Computed values

OZn (P6₃mc), Na_i at a pure-edge threading dislocation with b = 1/3⟨11-20⟩, Burgers vector 1/3⟨11-20⟩, line along [0001], glide plane (1-100), core structure: 8 ring, one defect per 10.4 Å of line
functional: DFT-r2SCAN
distance from Na to its nearest atom (at the core, charge +1): 2.17 Å
Löwdin charge of Na (at the core, charge +1): 0.67 e
distance of its best site from the core's centre (charge +1): 3.1 Å
excess Voronoi volume of its best site in the clean core (charge +1): 1.2 %